Simulation summary

tetragonal Sr$_2$RuAgN in P4/mmm by r2SCAN => Drude plasma frequency 4.40 eV, square root of the mean-square Fermi velocity 6.69 ×10⁵ m/s, product of resistivity and mean free path 17.6 ×10⁻¹⁶ Ω m², lowest Drude plasma frequency 2.35 eV, plasma frequency along the direction where it is highest 6.86 eV, resistivity × MFP along the best axis 7.50 ×10⁻¹⁶ Ω m²
Cd(BF4)2 in C2/c by r2SCAN shifted to the HSE06 gap => direct absorption onset at α = 1 μm⁻¹ 8.70 eV, computed absorption edge offset above E$_g$ 0.46 eV, direct absorption onset at α = 10 μm⁻¹ 9.20 eV, 589 nm absorption coefficient due to k-conserving transitions 0.00 per μm, ideal solar cell efficiency η (thickness L = 0.5 μm, direct absorption) 0.0 %
tetragonal SrLaTi$_2$O$_6$ in I$\bar{4}$2m by r2SCAN+U => real part ε$_1$ of the complex permittivity for 633 nm light 3.0, imaginary part of the dielectric function at 633 nm 0.69
triclinic InGa$_3$O$_6$ in P$\bar{1}$ by r2SCAN => electron effective mass in a direction tilted 4 degrees from the perpendicular to the ab plane 0.25 m0, electron effective mass at 9° from the a axis 0.25 m0, electron effective mass at 15° from the normal to the ac plane 0.26 m0
monoclinic Sr$_2$PtP$_2$ in C2/m by r2SCAN => mean Bader basin volume V$_{Bader}$ of Sr 19.1 Å^3, mean Bader basin volume V$_{Bader}$ of Pt 26.2 Å^3, mean Bader basin volume V$_{Bader}$ of P 27.4 Å^3
ScAgZnSn in Pmmm by r2SCAN => CIE L* 79, CIELAB a* -1, b* value 3, chroma (C*$_{ab}$) 3
rhombohedral Sc$_4$Pt$_2$Ag in R$\bar{3}$m by r2SCAN => small-sphere absorption in water over the 400–700 nm range 23 μm²/μm³, small-sphere absorption in water over the 700–1350 nm range 7.2 μm²/μm³
monoclinic Ba$_2$TiVS$_6$ in C2/m by r2SCAN => energy separation between the spin-up and spin-down valence band maxima 0.16 eV, energy separation between the spin-up and spin-down conduction band minima 0.13 eV